DFT-r2SCAN predicts that BiNb₃ (Pm3̄n, no. 223) has an atomic volume of 19.2 A^3/atom.
DFT-r2SCAN predicts that Ir₃Ni₂W₃ (Amm2, no. 38) has an E_form of -0.18 eV per atom.
r²SCAN+rVV10 predicts that barite-type ClO₄Rb has a crystallographic density Dx of 3.20 g/cm³, a signed distance to the hull of all other phases (positive above) of 15 meV atom⁻¹ and a cohesive energy of the solid of 3.01 eV per atom. Experiment gives ClO4Rb (Pnma) a density of 3.01 g/cm³.
r²SCAN, against HSE06's band edges predicts that Ni on the Cu site (NiCu) in CuLi₅S₃ (C2/c, no. 15) has a donor ionisation energy (EC − ED) of 2.37 eV, an acceptor energy level EA measured from the top of the valence band of 2.51 eV, a depth ΔE of the deepest defect level from the closer of Ec and Ev of 1.09 eV, an acceptor-related photoluminescence band maximum ħω_max of 1.96 eV and a defect capture barrier Eb (classical) of 2.35 eV.
DFT-r2SCAN predicts that the (100) surface of Co4Si (P-1) has an electron work function of 4.77 eV.
band alignment in G0W0 (on r²SCAN's bands) gives Bi₂MgO₄(0001) (R3̄m, no. 166) a G0W0 ionization potential of 7.55 eV and an EA (G0W0, most stable surface) of 5.21 eV.
DFT-HSE06 predicts that Se₄SrTm₂ (Pnma, no. 62) (remark: 4f levels left out) has a calculated energy band gap of 2.18 eV.
r²SCAN+rVV10 predicts that Al₆As₄Se₄Zn (I4̄m2, no. 119) has an E_form of -0.76 eV per atom.
DFT-r2SCAN predicts that BaPbO3 (R-3c) has a crystallographic density Dx of 8.26 g/cm³, a signed distance to the hull of all other phases (positive above) of -29 meV atom⁻¹ and a cohesive energy of the solid of 4.59 eV per atom. When BaPbO3 (perovskite type) is measured, the density is 8.352 g/cm³ (X-ray cell volume).
DFT-r2SCAN gives LuNpO4 (R-3m) an atomic volume of 12.4 A^3/atom.
DFT-r2SCAN predicts that Pd₂Sr₂Zn(112) (Immm, no. 71) has a surface formation energy of 0.72 J/m2.
DFT-r2SCAN gives FeB-type LaSi (Pnma, no. 62) an E_form of -0.80 eV per atom. In the lab, it shows a formation enthalpy of -130 kJ/mol (298 K).